compound	space group	case	method	vacuum work function [eV]
intermetallic SrCaSn	Pnma	(010) face, t$_{film}$ = 5.1 Å	DFT-PBE	2.48
HfTaSe$_{4}$ (hafnium tantalum selenide)	-	freestanding sheet	DFT-PBE	4.81